Computed values

Compound & Symmetry & Case & expt. & Method & Remark & Result \\
\hline
Au$_{3}$CuBi$_{2}$In$_{2}$Sn & #156 & - & - & DFT (LDA) & doubtful: the cell and its end members may not have kept one structure & E$_{mix}$ (ref. Au$_{3}$Bi$_{3}$In$_{2}$Sn and Au$_{3}$Cu$_{3}$In$_{2}$Sn, both P3m1) 45.00 meV/atom \\
Hg4SeTeS2 & Pmm2 & - & - & DFT (PBEsol) & - & theoretical density 7.811 g/cc; average nearest-neighbor distance 2.611 Å; cell parameter a 4.320 Å; b 8.647 Å; c-axis length 6.106 Å; mean Te–neighbor distance (4 nearest neighbors) 2.784 Å \\
ordered Hf$_{0.5}$Ti$_{0.5}$O$_{2}$(100) surface & #119 & 3.9 Å thick film & Hf0.5Ti0.5O2 (orthorhombic, Pbcn): optical gap 3.42 eV (film, as deposited, indirect allowed transition, XPS Hf:Ti 0.48:0.52, optical absorption) & HSE03 & - & computed bandgap 5.05 eV \\
InScTe$_{3}$ & #8 & - & - & SevenNet-l3i5+D3(BJ) (machine-learned potential) & - & Hill shear modulus 9.10 GPa; Young's modulus (Voigt–Reuss–Hill average) 25.08 GPa \\
Pt2GeSi & P21/m & (010) surface, 7.4 Å film & - & DFT (PBE) & - & average nearest-neighbor distance 2.421 Å; distance between the top and bottom atomic planes of the slab 5.948 Å; smallest interatomic separation 2.374 Å \\
Ba$_{5}$P$_{4}$(001) surface & #62 & 8.4 Å thick film & - & DFT (PBE) & doubtful: it includes the strain energy of another functional's geometry & surface energy γ 0.36 J m⁻² \\
ordered PbZr$_{0.5}$Ti$_{0.5}$O$_{3}$ & #123 & - & PbZr0.5Ti0.5O3 (alloy): shear modulus 30 GPa (ceramic, sample possibly porous) & DFT (r2SCAN) & - & Hill shear modulus 94.65 GPa; Young's modulus (Voigt–Reuss–Hill average) 242.2 GPa; elastic stiffness c11 309.1 GPa; elastic stiffness c12 136.5 GPa; elastic stiffness c13 107.5 GPa; elastic stiffness c33 326.5 GPa \\
PbSnSSe & #25 & neutral V$_{Pb}$, supercell size: 32 atoms & - & DFT (r2SCAN) & - & average displacement of first-nearest-neighbor atoms away from the defect site -0.005 Å; displacement d$_{max}$ of the most displaced host atom 0.141 Å \\
molybdenum & - & W$_{Mo}$, site fraction 1/32 & - & DFT (PBEsol) & - & cell parameter a 3.132 Å; average nearest-neighbor distance at the 8-coordinate dopant site 2.715 Å; relative change in volume per atom 0.090 % \\
Ti$_{4}$CN$_{3}$ & #164 & neutral V$_{C}$, vs. pure elements, 32 atoms/cell & - & RPBE & doubtful: it includes the strain energy of another functional's geometry & formation enthalpy 1.62 eV \\
NbVO$_{5}$(010) surface & #8 & 5.6 Å thick film & - & DFT (r2SCAN) & - & ionization energy 6.84 eV \\
MgInAlO$_{4}$ & #160 & Hg$_{Al}$, site fraction 1/4 & - & HSE03 & doubtful & net magnetic moment of the simulation cell (spin only) 1 μB \\